Computed values

1. In2O2ClBr in No. 25: SevenNet-0+D3(BJ) (machine-learned potential) formation energy per atom -1.48 eV atom⁻¹
2. InGaScAlO6 in Cm: PBE volume per atom 12.1 Å3/atom
3. Mg4TeSe3 in No. 160, (0001) biaxial strain, ε = -3%: RPBE volume per atom 28.4 Å3/atom
4. WV3C4 in No. 164: GFN1-xTB (tight binding) volume per atom 9.2 Å3/atom
5. rhombohedral indium oxide, shear strain of +3% between the [1-100] and [0001] directions: r²SCAN+D3(BJ) calculated smallest direct gap 1.872 eV [lab value: unstrained In2O3 (cubic, Ia-3): band gap 2.8 eV (direct)]
6. Mg2CdZnO4 in P3m1, at 6 GPa: LDA (remark: doubtful) static dielectric constant κ 7.4
7. In2TaVO8 in No. 38, ε_[010] = +2.4%, uniaxial: PBEsol E(ε) − E(0) 3.196 meV per atom, uniaxial stress σ (positive in tension) 3.064 GPa
8. TaMnFe4 in No. 187: SevenNet-l3i5 (machine-learned potential) B0 142 GPa